First-principles data

Calculations on Y6Pd2Au (Immm) with r2SCAN yield an interband ε2 (3 eV) of 7.2 and an interband ε2 (5 eV) of 6.5.

Calculations on La3Ni3Cu (#63) with r2SCAN yield an interband ε2 (3 eV) of 14 and an interband ε2 (5 eV) of 5.9.

Calculations on Sc3SiC3 (#63) with r2SCAN yield an interband ε2 (0.5 eV) of 14, an interband ε2 (0.75 eV) of 12, an interband ε2 (1 eV) of 9.1, an interband ε2 (1.25 eV) of 11, an interband ε2 (1.5 eV) of 11 and an interband ε2 (2 eV) of 9.7.

With r2SCAN, we obtain for BaCdGe (#194) an interband ε2 (0.5 eV) of 4.4, an interband ε2 (0.75 eV) of 8.6, an interband ε2 (1 eV) of 12, an interband ε2 (1.25 eV) of 22, an interband ε2 (1.5 eV) of 27 and an interband ε2 (2 eV) of 16.